r²SCAN gives Heusler LiNi2Ge an imaginary part of the dielectric constant due to interband transitions at 0.5 eV of 21, an imaginary part of the dielectric constant due to interband transitions at 0.75 eV of 9.1, an imaginary part of the dielectric constant due to interband transitions at 1 eV of 9.1, an imaginary part of the dielectric constant due to interband transitions at 1.25 eV of 9.9, an imaginary part of the dielectric constant due to interband transitions at 1.5 eV of 11 and an imaginary part of the dielectric constant due to interband transitions at 2 eV of 11.

r²SCAN predicts that monoclinic Sc6P3SeS2 (space group C2/m, no. 12) has an imaginary part of the dielectric constant due to interband transitions at 3 eV of 7.9 and an imaginary part of the dielectric constant due to interband transitions at 5 eV of 8.0.

r²SCAN gives cubic ZrTiMoPd (space group F-43m, no. 216) an imaginary part of the dielectric constant due to interband transitions at 3 eV of 20 and an imaginary part of the dielectric constant due to interband transitions at 5 eV of 12.

r²SCAN gives tetragonal CaNiRhP2 (space group I4/mmm, no. 139) an imaginary part of the dielectric constant due to interband transitions at 3 eV of 10 and an imaginary part of the dielectric constant due to interband transitions at 5 eV of 7.1.

r²SCAN gives tetragonal Mg3Zr12Ti (space group P4/mmm, no. 123) an imaginary part of the dielectric constant due to interband transitions at 0.5 eV of 92, an imaginary part of the dielectric constant due to interband transitions at 0.75 eV of 74, an imaginary part of the dielectric constant due to interband transitions at 1 eV of 55, an imaginary part of the dielectric constant due to interband transitions at 1.25 eV of 42, an imaginary part of the dielectric constant due to interband transitions at 1.5 eV of 30 and an imaginary part of the dielectric constant due to interband transitions at 2 eV of 20.

r²SCAN predicts that TiMoZn2 (space group P4/mmm) has an imaginary part of the dielectric constant due to interband transitions at 0.5 eV of 48, an imaginary part of the dielectric constant due to interband transitions at 0.75 eV of 34, an imaginary part of the dielectric constant due to interband transitions at 1 eV of 33, an imaginary part of the dielectric constant due to interband transitions at 1.25 eV of 28, an imaginary part of the dielectric constant due to interband transitions at 1.5 eV of 28 and an imaginary part of the dielectric constant due to interband transitions at 2 eV of 26.

r²SCAN gives Ni5Rh2Zn (space group Fmmm) an imaginary part of the dielectric constant due to interband transitions at 0.5 eV of 114, an imaginary part of the dielectric constant due to interband transitions at 0.75 eV of 93, an imaginary part of the dielectric constant due to interband transitions at 1 eV of 62, an imaginary part of the dielectric constant due to interband transitions at 1.25 eV of 43, an imaginary part of the dielectric constant due to interband transitions at 1.5 eV of 35 and an imaginary part of the dielectric constant due to interband transitions at 2 eV of 23.

r²SCAN predicts that tetragonal La2Rh4GaSi3 (space group P-4m2, no. 115) has an imaginary part of the dielectric constant due to interband transitions at 3 eV of 12 and an imaginary part of the dielectric constant due to interband transitions at 5 eV of 8.1.